Simulation summary

Q: What does r2SCAN meta-GGA give for hcp-Ti symmetric tilt GB, GB plane (10-15), tilt axis [1-210] (remark: not checked against measurements)?
A: The work of cleaving the perfect crystal on the boundary's planes is 4.28 J/m².